DFT results

Zn diffusion along the coincidence interface of Mo(001) with TiN(001), matched at 8:9 surface cells, rotated by 45°, TiN strained by -0.7% and -0.7% by PBEsol (remark: the same calculation in r2SCAN missed its lab check; an idealized interface) -> energy of the substitutional Zn above the most stable state of Zn there 0.00 eV
hafnon (HfSiO4), (F_{O} + N_{O}) complex, charge +1, spin 1/2, about Cs symmetry, nucleus: Hf with 6 O at 2.05 to 2.24 Å, 1 N at 2.19 Å and 1 F at 2.61 Å, 2.19 Å from the atom with the most spin by PBEsol on HSE06 geometries -> net spin on the atom (in its Voronoi cell) -0.004 electrons
monoclinic ZrO2, (Hf_{Zr} + O_{i}) complex, charge +1, spin 1/2, about C1 symmetry, nucleus: O with 1 O at 1.37 Å, 2 Zr at 2.19 to 2.58 Å and 1 Hf at 2.81 Å, part of the defect and with the most spin by HSE06 (remark: this charge is never the stable one) -> principal ¹⁷O hyperfine value (smallest in size) 57.3 MHz, principal ¹⁷O hyperfine value (middle in size) 59.2 MHz, principal ¹⁷O hyperfine value (largest in size) -252 MHz, core-polarization part of the isotropic ¹⁷O hyperfine coupling 89.2 MHz
amorphous Ga-Zn oxide (Ga:Zn = 2:1), O atom (bonded to 2 Ga and 1 Zn; 3.58 Å from the defect) at an O vacancy (charge 0; the missing O was bonded to 2 Ga and 1 Zn; nearest metals Ga at 1.5 Å, Ga at 1.6 Å, Zn at 3.3 Å, Ga at 3.3 Å and Ga at 3.5 Å) by LAK on r2SCAN geometries (remark: such values missed their lab check; a learned potential made the glass) -> quadrupole coupling C_Q of ¹⁷O 5.25 MHz